Computed values

Task: estimate the TASK result for ZnO2 (space group Pa-3).
Answer: 589 nm reflectivity 8.672 %, optical constant n at 589 nm 1.835, Im(ñ) at 589 nm 0.000, optical constant n at 193 nm 1.934 and Im(ñ) at 193 nm 0.143